Calculated properties

crystal; space group; functional; remark; alloy formation enthalpy from the Fm-3m parent compounds CdO and HgO [meV atom⁻¹]
CdHg3O4; No. 221; LDA; doubtful: the cell and its end members may not have kept one structure; -0.253
CdHgO2; No. 123; r2SCAN+SOC; doubtful: it includes the strain energy of another functional's geometry; 8.320